{"formula": "Nb-substituted rutile GeO₂ (P42/mnm) ([Nb] = 2.2×10²¹ cm⁻³, 6.25% of Ge sites)", "case": "periodic dopants in charge state q = 0, undoped lattice parameters from r2SCAN, w/o SOC", "xc": "TASK on r2SCAN geometries", "remark": "not checked against measurements", "CBM weight on Nb [%]": 0.6, "minority-spin CBM minus majority-spin CBM [eV]": 0.024}